Simulation summary

Compound & System & Theory & Remark & Stable charge state for E$_{F}$ from E$_{V}$ to E$_{C}$ in Si$_{0.5}$Ge$_{0.5}$ [e] \\
\hline
normal Si-Si bond with 2 extra H atoms near the interface of SiO$_{2}$ on the (001) face of Si$_{0.5}$Ge$_{0.5}$ strained to Si & distance from interface 1 into the Si$_{0.5}$Ge$_{0.5}$: 1.6 Å & TASK & one site in one model; shallow levels aren't counted; includes a wider rearrangement of the stack; its depth differs with its charge & 0.00 \\